Computed values

[HSE06 on r2SCAN geometries] underdense amorphous InGaZnO4 of density 5.24 g/cm³, O atom (neighbours Ga at 1.83 Å (which has 4 O), Ga at 1.88 Å (3 O), In at 2.09 Å (5 O); 3.16 Å from the defect) at an O vacancy (charge +1; the missing O was bonded to 2 Ga and 2 Zn; nearest metals Ga at 1.7 Å, Zn at 2.1 Å, Zn at 2.3 Å, Ga at 2.6 Å and Zn at 3.5 Å) (remark: not checked against measurements; a learned potential made the glass; the structure isn't a minimum in HSE06; this form is never the stable one in HSE06): isotropic ¹⁷O hyperfine coupling = -38.0 MHz, principal ¹⁷O hyperfine value (smallest in size) = -29.6 MHz, principal ¹⁷O hyperfine value (middle in size) = -30.0 MHz, principal ¹⁷O hyperfine value (largest in size) = -54.4 MHz